First-principles data

- low-density a-InGaZnO4 model with ρ = 5.24 g·cm⁻³, O atom (bonded to 2 In and 1 Ga; to 1 In, 1 Ga and 1 Zn without the defect; 3.23 Å from the defect) at an O vacancy holding one H (charge +1; as H on metal; the missing O was bonded to 2 In and 2 Zn; nearest metals In at 2.2 Å, Zn at 2.3 Å, Zn at 3.2 Å, In at 3.3 Å and Ga at 3.5 Å): LAK on r2SCAN geometries (remark: such values missed their lab check; a learned potential made the glass; includes a lasting rearrangement of the glass) quadrupole coupling C_Q of ¹⁷O 4.06 MHz